PET-MAD corrected by r²SCAN, by heating in classical dynamics gives cubic perovskite NbO3Sr (Pm-3m, #221) (temperature: 1600) a temperature of its mean structure's first change of symmetry in dynamics under a potential corrected by DFT of 150 K.